{"compound": "TiIr2Ga", "space_group": "P4/mmm, No. 123", "system": "Al substituting for Ga, 1-in-8 replacement", "method": "HSE03", "mean density of states in a window of roughly ±0.4 eV centred on EF [states/eV per atom]": 0.320}
{"compound": "ordered W0.75Mo0.25C", "space_group": "P-6m2, No. 187", "system": "neutral Mo vacancy, 32-atom simulation cell", "method": "DFT-HSE06", "mean density of states in a window of roughly ±0.4 eV centred on EF [states/eV per atom]": 0.150}